| compound | case | method | remark | result |
|---|---|---|---|---|
| initially bare Si(100), with buckled dimers (p(2×2)), after adsorbing 10.2 N per nm² | 1.18 nm² cell | r²SCAN+rVV10 | a rebuilt layer, which a real surface needn't reach | mean Bader charge before the modification (surface Si bonded to 2 N of the added atoms) -0.01 e; mean length of the intact back bonds to Si before the modification (surface Si bonded to 2 N of the added atoms) 2.355 Å; mean length of the intact back bonds to Si after the modification (surface Si bonded to 2 N of the added atoms) 2.357 Å |
| initially bare Nb(110), after adsorbing 13.0 S per nm² | 0.92 nm² cell | r²SCAN+rVV10 | a rebuilt layer, which a real surface needn't reach | mean Bader charge before the modification (surface Nb bonded to 1 S of the added atoms) -0.01 e; mean Bader charge after the modification (surface Nb bonded to 1 S of the added atoms) 0.19 e; mean length of the intact back bonds to Nb before the modification (surface Nb bonded to 1 S of the added atoms) 2.847 Å; mean length of the intact back bonds to Nb after the modification (surface Nb bonded to 1 S of the added atoms) 2.934 Å |
| N/Mo(211) with 16.5 N atoms nm⁻² adsorbed on the originally clean surface | surface area of 0.97 nm² per cell | r²SCAN+rVV10 | a rebuilt layer, which a real surface needn't reach; its electronic state is in doubt; r2SCAN+rVV10's magnetism here may be an artefact | mean Bader charge before the modification (surface Mo bonded to 1 N of the added atoms) 0.05 e; mean Bader charge after the modification (surface Mo bonded to 1 N of the added atoms) 0.26 e; mean length of the intact back bonds to Mo before the modification (surface Mo bonded to 1 N of the added atoms) 2.714 Å; mean length of the intact back bonds to Mo after the modification (surface Mo bonded to 1 N of the added atoms) 2.786 Å |